Relaxed structures from a DFT study of SiCl3I adsorbed on Si/Ti-terminated Ti5Si3(0001)

They can include metastable forms and reference structures, such as a clean host or a free molecule. Learned potentials proposed many of the starting structures, and made any amorphous part.

A slab (Cl3ISi37Ti54, net moment 3 μB), relaxed in rev-vdW-DF2 with the first 48 atoms held:
95
Lattice="12.894 0 0 -6.447 11.1665 0 0 0 25" pbc="T T F"
Si 6.447 0.807 6
Si 2.525 1.458 6
Si 10.369 1.458 6
Ti 0 1.858 6
Ti 4.838 2.793 6
Ti 8.056 2.793 6
Si 0 4.529 6
Si 3.922 5.18 6
Si 8.972 5.18 6
Ti 6.447 5.58 6
Ti -1.609 6.515 6
Ti 1.609 6.515 6
Si 6.447 8.251 6
Si -2.525 8.902 6
Si 2.525 8.902 6
Ti 0 9.303 6
Ti -4.838 10.237 6
Ti 4.838 10.237 6
Ti 4.298 0 7.276
Ti 8.596 0 7.276
Ti -2.149 3.722 7.276
Ti 2.149 3.722 7.276
Ti -4.298 7.444 7.276
Ti 4.298 7.444 7.276
Ti 1.609 0.929 8.552
Ti 11.285 0.929 8.552
Ti 6.447 1.864 8.552
Si 3.922 2.264 8.552
Si 8.972 2.264 8.552
Si 0 2.915 8.552
Ti 4.838 4.651 8.552
Ti 8.056 4.651 8.552
Ti 0 5.586 8.552
Si -2.525 5.987 8.552
Si 2.525 5.987 8.552
Si 6.447 6.637 8.552
Ti -1.609 8.373 8.552
Ti 1.609 8.373 8.552
Ti 6.447 9.308 8.552
Si -3.922 9.709 8.552
Si 3.922 9.709 8.552
Si 0 10.36 8.552
Ti 4.298 0 9.829
Ti 8.596 0 9.829
Ti -2.149 3.722 9.829
Ti 2.149 3.722 9.829
Ti -4.298 7.444 9.829
Ti 4.298 7.444 9.829
Ti 0.003 1.822 11.03
Ti 4.885 2.812 11.039
Ti 6.454 5.53 11.039
Ti 4.871 10.253 11.03
Si 6.449 0.776 11.078
Si 10.345 1.472 11.148
Ti 8.028 2.81 11.071
Si -0.002 4.473 11.124
Si 3.91 5.187 11.056
Si 8.999 5.194 11.078
Ti -1.577 6.527 11.084
Ti 1.587 6.528 11.104
Si -2.554 8.919 11.109
Si 2.572 8.931 11.124
Ti 0.006 9.269 11.084
Ti -4.861 10.251 11.086
Si 2.561 1.48 11.169
Si 6.446 8.209 11.169
Ti 8.562 0.025 12.53
Ti 10.706 3.739 12.53
Ti 2.195 3.783 12.513
Ti -4.273 7.413 12.534
Ti 4.268 7.374 12.513
Ti -2.109 11.161 12.534
Ti 4.847 4.646 13.442
Ti 6.449 1.845 13.465
Si 0 2.918 13.506
Ti 8.074 4.659 13.466
Ti 0.004 5.566 13.494
Ti -1.59 8.362 13.475
Ti 1.628 8.38 13.494
Si 3.919 9.708 13.506
Ti 11.282 0.931 13.641
Si 3.974 2.288 13.581
Si 6.452 6.581 13.581
Si -3.893 9.692 13.632
Ti 1.624 0.924 13.658
Si 8.937 2.284 13.664
Si -2.481 6.003 13.707
Ti 6.459 9.298 13.659
Si 0.008 10.314 13.707
Si 2.484 6.011 13.756
Si -6.007 10.913 15.826
Cl 1.849 1.688 15.921
Cl 5.91 8.721 15.921
I 11.149 1.007 16.526
Cl -5.077 10.375 17.629

A slab (Cl3ISi37Ti54, net moment 1.1 μB), relaxed in rev-vdW-DF2 with the first 48 atoms held:
95
Lattice="12.894 0 0 -6.447 11.1665 0 0 0 25" pbc="T T F"
Si 6.447 0.807 6
Si 2.525 1.458 6
Si 10.369 1.458 6
Ti 0 1.858 6
Ti 4.838 2.793 6
Ti 8.056 2.793 6
Si 0 4.529 6
Si 3.922 5.18 6
Si 8.972 5.18 6
Ti 6.447 5.58 6
Ti -1.609 6.515 6
Ti 1.609 6.515 6
Si 6.447 8.251 6
Si -2.525 8.902 6
Si 2.525 8.902 6
Ti 0 9.303 6
Ti -4.838 10.237 6
Ti 4.838 10.237 6
Ti 4.298 0 7.276
Ti 8.596 0 7.276
Ti -2.149 3.722 7.276
Ti 2.149 3.722 7.276
Ti -4.298 7.444 7.276
Ti 4.298 7.444 7.276
Ti 1.609 0.929 8.552
Ti 11.285 0.929 8.552
Ti 6.447 1.864 8.552
Si 3.922 2.264 8.552
Si 8.972 2.264 8.552
Si 0 2.915 8.552
Ti 4.838 4.651 8.552
Ti 8.056 4.651 8.552
Ti 0 5.586 8.552
Si -2.525 5.987 8.552
Si 2.525 5.987 8.552
Si 6.447 6.637 8.552
Ti -1.609 8.373 8.552
Ti 1.609 8.373 8.552
Ti 6.447 9.308 8.552
Si -3.922 9.709 8.552
Si 3.922 9.709 8.552
Si 0 10.36 8.552
Ti 4.298 0 9.829
Ti 8.596 0 9.829
Ti -2.149 3.722 9.829
Ti 2.149 3.722 9.829
Ti -4.298 7.444 9.829
Ti 4.298 7.444 9.829
Ti 0.008 1.808 11.041
Ti -1.574 6.533 11.026
Ti 0.002 9.264 11.026
Ti 4.886 10.255 11.041
Si 6.445 0.749 11.128
Si 2.553 1.472 11.079
Si 10.36 1.463 11.054
Ti 4.871 2.805 11.083
Ti 8.035 2.805 11.106
Si 3.892 5.197 11.109
Si 9.021 5.211 11.128
Ti 6.453 5.546 11.083
Ti 1.586 6.528 11.086
Si 6.449 8.219 11.079
Si -2.549 8.916 11.147
Ti -4.865 10.253 11.076
Si -0.001 4.486 11.17
Si 2.561 8.924 11.17
Ti 4.255 0.013 12.533
Ti 8.648 0.066 12.511
Ti 10.714 3.644 12.511
Ti 2.173 3.69 12.535
Ti 4.337 7.44 12.535
Ti 8.563 7.475 12.533
Ti 11.295 0.923 13.441
Ti 1.63 0.94 13.469
Ti 6.45 1.846 13.495
Ti 4.856 4.641 13.476
Ti 8.073 4.657 13.495
Si -2.532 5.981 13.488
Ti 6.448 9.284 13.469
Si 0.002 10.369 13.488
Si 0.005 2.861 13.584
Si 2.555 5.969 13.628
Ti -1.607 8.372 13.642
Si 3.972 9.731 13.584
Si 3.967 2.282 13.706
Ti 0.012 5.583 13.655
Si 6.454 6.59 13.706
Ti 1.618 8.364 13.654
Si -3.959 9.73 13.676
Si 8.928 2.289 13.763
Si 0.329 7.255 15.802
Cl -0.614 5.033 15.907
Cl 1.781 9.182 15.906
Cl -1.556 8.343 16.203
I 1.244 6.727 18.082

A slab (Cl3ISi37Ti54, net moment 1 μB), relaxed in rev-vdW-DF2 with the first 48 atoms held:
95
Lattice="12.894 0 0 -6.447 11.1665 0 0 0 25" pbc="T T F"
Si 6.447 0.807 6
Si 2.525 1.458 6
Si 10.369 1.458 6
Ti 0 1.858 6
Ti 4.838 2.793 6
Ti 8.056 2.793 6
Si 0 4.529 6
Si 3.922 5.18 6
Si 8.972 5.18 6
Ti 6.447 5.58 6
Ti -1.609 6.515 6
Ti 1.609 6.515 6
Si 6.447 8.251 6
Si -2.525 8.902 6
Si 2.525 8.902 6
Ti 0 9.303 6
Ti -4.838 10.237 6
Ti 4.838 10.237 6
Ti 4.298 0 7.276
Ti 8.596 0 7.276
Ti -2.149 3.722 7.276
Ti 2.149 3.722 7.276
Ti -4.298 7.444 7.276
Ti 4.298 7.444 7.276
Ti 1.609 0.929 8.552
Ti 11.285 0.929 8.552
Ti 6.447 1.864 8.552
Si 3.922 2.264 8.552
Si 8.972 2.264 8.552
Si 0 2.915 8.552
Ti 4.838 4.651 8.552
Ti 8.056 4.651 8.552
Ti 0 5.586 8.552
Si -2.525 5.987 8.552
Si 2.525 5.987 8.552
Si 6.447 6.637 8.552
Ti -1.609 8.373 8.552
Ti 1.609 8.373 8.552
Ti 6.447 9.308 8.552
Si -3.922 9.709 8.552
Si 3.922 9.709 8.552
Si 0 10.36 8.552
Ti 4.298 0 9.829
Ti 8.596 0 9.829
Ti -2.149 3.722 9.829
Ti 2.149 3.722 9.829
Ti -4.298 7.444 9.829
Ti 4.298 7.444 9.829
Ti -0.007 1.804 11.031
Ti -1.537 6.557 11.016
Ti -4.889 10.259 11.031
Si 6.447 0.772 11.104
Si 2.539 1.466 11.061
Si 10.335 1.464 11.078
Ti 4.853 2.803 11.081
Ti 8.025 2.813 11.099
Si 3.892 5.198 11.104
Ti 6.449 5.543 11.1
Ti 1.599 6.533 11.055
Si 6.435 8.22 11.078
Si 2.559 8.922 11.116
Ti 0.009 9.285 11.055
Ti 4.86 10.251 11.066
Si 0.013 4.492 11.171
Si 9.022 5.209 11.207
Si -2.552 8.933 11.172
Ti 8.598 0.023 12.547
Ti 4.27 0.058 12.52
Ti 2.184 3.669 12.519
Ti 10.748 3.654 12.498
Ti 4.321 7.435 12.547
Ti 8.536 7.48 12.498
Ti 1.608 0.929 13.441
Si -2.522 5.989 13.406
Ti 11.272 0.925 13.462
Ti 6.45 1.889 13.473
Ti 4.86 4.641 13.473
Ti 1.538 8.331 13.466
Ti 6.437 9.299 13.462
Si 0.007 2.844 13.567
Si 2.51 5.978 13.603
Si 3.921 9.708 13.646
Si -3.98 9.751 13.565
Si -0.015 10.35 13.604
Si 3.964 2.288 13.735
Si 8.937 2.289 13.713
Ti -0.017 5.565 13.691
Si 6.451 6.593 13.716
Ti -1.638 8.37 13.693
Ti 8.203 4.735 13.787
Cl -0.032 4.695 15.948
Si -1.216 6.741 15.888
Cl -2.397 8.791 15.949
I 9.298 5.366 16.442
Cl -0.503 7.154 17.813
